DFT results

Calculations on an Er atom occupying an In lattice site in ordered In$_{0.25}$Al$_{0.75}$N [Cm] with r2SCAN with HSE06 band edges yield a number of unpaired non-4f electrons (q = +1) of 1 and a number of unpaired non-4f electrons (q = 0) of 0.00.
Calculations on a Sm atom occupying a Mg lattice site in Mg$_2$GeO$_4$ [Pnma] (site 4c at 0.22 0.25 0.49) with r2SCAN with HSE06 band edges yield a number of unpaired non-4f electrons (q = +1) of 0.00, a number of unpaired non-4f electrons (q = 0) of 1 and a number of unpaired non-4f electrons (q = -1) of 0.00.
Calculations on Mg on Sm's site in Sm(IO3)3 [P21/c] with r2SCAN with HSE06 band edges (remark: further charges may be stable) yield a number of unpaired non-4f electrons (q = +3) of 0.00, a number of unpaired non-4f electrons (q = 0) of 1 and a number of unpaired non-4f electrons (q = -1) of 0.00.
Calculations on a Ho atom occupying a Cu lattice site in Cu$_2$ZnGeSe$_2$S$_2$ [Pmn2$_1$] with r2SCAN with HSE06 band edges yield a number of unpaired non-4f electrons (q = +2) of 0.00 and a number of unpaired non-4f electrons (q = +1) of 1.